DFT results

* Mg₂Ge(110) (Fm3̄m) grown on RuSi(110) (P2₁3): r²SCAN+rVV10 with HSE06 band edges ΔEv (Mg₂Ge relative to RuSi) -0.37 eV, ΔEc (Mg₂Ge relative to RuSi) -0.65 eV
* P63/mmc Be(0001) on I-42d AgGaTe2(110): r²SCAN+rVV10 with HSE06 band edges (remark: this method failed a lab check: a barrier's change between two metals on one substrate) electron barrier height 0.22 eV, hole barrier height 0.83 eV
* Fm-3m SrF2(110) on Fm-3m CaS(100): r²SCAN+rVV10 with HSE06 band edges ΔEv (SrF₂ relative to CaS) -5.25 eV, ΔEc (SrF₂ relative to CaS) 0.42 eV
* TiN(100) (Fm3̄m) deposited on Y₂Si₂O₇(010) (C2/m): r²SCAN+rVV10 with HSE06 band edges (remark: this method failed a lab check: a barrier's change between two metals on one substrate) electron barrier height 2.46 eV, hole barrier height 4.16 eV
* Cu₃Al(001) (Pmmn)/Ga₂Te₅(101) (I4/m) stack: r²SCAN+rVV10 (remark: this method failed a lab check: work of separation) interfacial work of separation 1.20 J/m2
* Au(111)/RuO₂(101) stack: r²SCAN+rVV10 interfacial work of separation 1.08 J/m2, adhesion energy Wad (capped at twice the metal's surface energy) 1.08 J/m2, Young's contact angle 97 °, metal–substrate distance 2.09 Å
* largely disordered Zr₃Sr–a-Al₂O₃ interface, with 2 interfacial O atoms per nm²: r²SCAN with HSE06 band edges (remark: a learned potential made the glass; doubtful) hole barrier height 5.201 eV
* BePd/Ge(110) interface: r²SCAN with HSE06 band edges (remark: this method failed its lab check) electron barrier height 0.57 eV, hole barrier height 0.09 eV
* Ni(111)/LiNbO₃(112̄0) stack: r²SCAN+rVV10 metal–substrate distance 1.38 Å
* S in place of Si at the interface of SiO2 on Si(110), graded model, 1.59×10¹⁴ per cm²: r2SCAN (remark: another sort of site lies lower; energies inside the oxide are probably several eV too high; a lone dopant may differ; an idealized interface; this method failed its lab check) energy on the substitutional site in the interior of Si relative to the main interface site 1.27 eV, interstitial energy in the silicon interior with respect to the main interface site 1.15 eV, E(Si site, 5th atomic layer of Si) − E(main interface site) 1.28 eV, substitutional impurity energy in the second atomic plane of silicon, referenced to the principal interface site 0.69 eV, relative energy when substituting for Si in the first Si atomic layer (main interface site = 0) 0.00 eV, ΔE(X_Si, interface) vs. main interface site 0.32 eV
* HfNi₂Ga/AlGaAs₂(110) interface: r²SCAN with HSE06 band edges (remark: this method failed its lab check) electron barrier height 0.72 eV, hole barrier height 1.02 eV
* I-42d AgAlTe2(110) on I-42d CuInTe2(110): r²SCAN+rVV10 with HSE06 band edges (remark: not checked against measurements) ΔEv (AgAlTe₂ relative to CuInTe₂) -0.44 eV, ΔEc (AgAlTe₂ relative to CuInTe₂) 0.69 eV